Bi₄Sb₂Te₄S₅, two-dimensional crystal
functional: LAK
IP: 5.5 eV

Ba4HfZr3S12 (P-1)
functional: DFT (PBEsol)
directionally averaged hole effective mass (harmonic mean): 0.342 m0
excess enthalpy over a mechanical mixture of Pnma BaZrS₃ and Pnma BaHfS₃: -0.068 meV atom⁻¹

Nb₃Ta (Fm-3m), (110) face, 9.3 Å film
functional: WC
average DOS within approximately ±0.2 eV of the Fermi level: 1.272 states/eV per atom

ZnLiP (F-43m), (110) face, 18.3 Å film
functional: WC
IP: 4.0 eV

Pb₂SSe (R-3m), (11-20) face, 8.5 Å film
functional: PBE+rVV10L
IP: 4.6 eV

Ba₃N (P-31m), neutral Bᵢ defect, 24-atom cell, Ba-rich
functional: DFT (PBE)
remark: doubtful: it includes the strain energy of another functional's geometry
formation enthalpy: 0.4 eV

Ni₂RuCo₂Si₁₀ (Imm2)
functional: DFT (PBE)
mass per unit volume: 5.078 g/cc
average nearest-neighbor distance: 2.332 Å
lattice parameter a: 3.811 Å
lattice parameter b: 5.505 Å
c-axis lattice parameter: 19.24 Å
Co–neighbour distance averaged over the 8 closest atoms: 2.325 Å

Cd3ZnS2Te2 (Cmm2), Cu substituting for Zn, 1 in 4
functional: DFT (PBEsol)
calculated largest spacing between adjacent energy levels near the Fermi level: 0.427 eV
calculated gap between the highest occupied and lowest unoccupied levels: 0.000 eV

Cd₅S₄Se (R3m), (11-20) face, 8.3 Å film
functional: AM05
IP: 5.8 eV

Co₃Hf₂GeSi₃ (Amm2)
functional: rSCAN
remark: doubtful: it includes the strain energy of another functional's geometry
formation energy per atom: -0.4 eV/atom

wurtzite SiC, (10-10) face, 13.4 Å film, hydrogen-capped
functional: DFT (PBE)
CBM depth below vacuum: 2.3 eV

SnNiAg₂ (Pmn2₁)
functional: SevenNet-l3i5 (machine-learned potential)
formation energy per atom: 0.0 eV/atom

PtSnSe₂S₂, two-dimensional crystal
functional: DFT (LDA)
CBM depth below vacuum: 5.0 eV

AuPt₃ (C2/c), (001) face, 4.6 Å film
functional: DFT (PBE)
average DOS within approximately ±0.2 eV of the Fermi level: 1.482 states/eV per atom

Sn₃GeO₈ (Immm), neutral Ge_Sn defect (site 2 of 2), 24-atom cell, from the pure elements
functional: DFT (r2SCAN)
remark: doubtful
formation enthalpy: 0.6 eV

PtAuSn8 (C222)
functional: DFT (PBE)
B_0: 52 GPa